compound, space group, functional, elastic Debye temperature [K]
GaAl2N2As, I-4m2, PBEsol, 489.8